DFT results

derived from HSE06, and from the study of self-trapping (r2SCAN+rVV10, with the carrier's self-interaction removed), with any spin-orbit correction gives VF5 [Pnma] a calculated electron polaron level relative to the valence band maximum, with any spin-orbit correction to E_g of 2.76 eV.

derived from HSE06, and from the study of self-trapping (r2SCAN, with the carrier's self-interaction removed), with any spin-orbit correction gives Hf2TiO6 [Cc] a calculated electron polaron level relative to the valence band maximum, with any spin-orbit correction to E_g of 3.18 eV.